Simulation summary

Crystal  Symmetry  System  Theory  Result
TlYGeBr6  P312, No. 149  (11-20) slab, 7.2 Å film  mBEEF  CBM depth below vacuum 3.29 eV
Al2Cu3Au2  C2/m, No. 12  (001) slab, 6.3 Å film  GGA-PBEsol  γ_surf 1.31 J/m2
ZrSe2Br2  P-1, No. 2  neutral Se-site vacancy (site 1 of 2), 30-atom cell  DD-r²SCANH  calculated widest DOS gap near the Fermi level EF 2.577 eV; calculated energy separation between the highest filled and lowest empty states 2.577 eV
Ru2CuO6  P42/mnm  (100) surface, 9.0 Å film  vdW-DF  work function 6.12 eV